Simulation summary

| crystal | system | theory | remark | result |
|---|---|---|---|---|
| reaction SiH2Cl2* → SiH2Cl* + Cl* on Co/Si-terminated CoSi(100) precovered with 8.5 Cl per nm² | slab cell with a surface area of 1.17 nm² | rev-vdW-DF2 | this method missed its lab check on clean surfaces' barriers; the surface itself rearranges; the layer rearranges into a higher form than its reference, and a lower one may exist | Ea,rev (from separately adsorbed products) 1.08 eV |
| alpha-quartz silica | N-Ga pair (N_O–Ga_Si), charge -1, spin 1/2, about C1 symmetry, nucleus: O with 1 Si at 1.58 Å and 1 Ga at 1.81 Å, 2.98 Å from the atom with the most spin | r²SCAN on HSE06 geometries | in a test radical the isotropic part was over 25% off the all-electron value | isotropic hyperfine parameter a for ¹⁷O -0.70 MHz; oxygen-17 anisotropic hyperfine constant b, defined by A∥ = a + 2b -1.66 MHz |